Calculated properties

| crystal | system | theory | remark | depth z of the projectile 0.8 fs into the simulation [Å] | depth z of the projectile 5 fs into the simulation [Å] | depth z of the projectile 9.2 fs into the simulation [Å] | depth z of the projectile 13.5 fs into the simulation [Å] | depth z of the projectile 17.2 fs into the simulation [Å] | depth z of the projectile 20.7 fs into the simulation [Å] |
|---|---|---|---|---|---|---|---|---|---|
| Si(111) bearing one H on each top Si atom, 7.8 per nm² of these then exchanged for F | one impact of a neutral 50 eV Ar atom, incident along the normal, aimed at a point 0.1 Å from the highest Si atom, on a line that passes 0.10 Å from F 1.6 Å above the top and 0.10 Å from Si at the top, slab at 0 K, depths below the host's highest atom, negative above it | r²SCAN molecular dynamics | the slab is thin for this impact; one trajectory, not a mean | -4.83 | -4.18 | -3.53 | -2.92 | -2.51 | -2.28 |